Computed values

Crystal	Case	Functional	Remark	Core-level Hf 4f7/2 binding-energy shift (relative to the substrate's own line) [eV]
a-HfO2 (6.7 OH/nm²)	surface Hf atom (bonded to 6 O, and to N of the adsorbate; 3.2 Å below the adsorbate-free surface's top heavy atom) beside intact adsorbed SiH3(NMe2), adsorbed at an areal density of 0.84/nm²	HSE06 ΔSCF on r2SCAN+rVV10 geometries	its lab check passed, but had no case like this; one small patch, and a learned potential made the glass; less sure for a transition metal in a compound	0.26